DFT results

We ran r2SCAN+U on Nb<sub>2</sub>VO<sub>4</sub> in Pbcn and found that its ΔH<sub>f</sub> is -2.5 eV per atom.